Calculated properties

formula & space group & functional & result \\
\hline
hexagonal B6 Hf1 Sc2 & P6/mmm & r²SCAN & Sc 3d PDOS at EF (states/eV/Sc atom) 0.51; Hf 5d PDOS at EF (states/eV/Hf atom) 0.49; B 2p PDOS at EF (states/eV/B atom) 0.094 \\
orthorhombic Al1 Ca2 Si1 & Amm2 & r²SCAN & bandwidth of hyperbolic dispersion 0.34 eV; mean imaginary part of the interband dielectric function from 800 to 2500 nm 8.5 \\
triclinic Ag5 As1 Se4 & P1 & HSE06 & calculated minimum direct band gap 1.54 eV; calculated energy gap including spin-orbit interaction 1.52 eV \\
FePd5 & P-62m & r²SCAN & Vzz at the Fe nucleus 0.00 ×10²¹ V/m² \\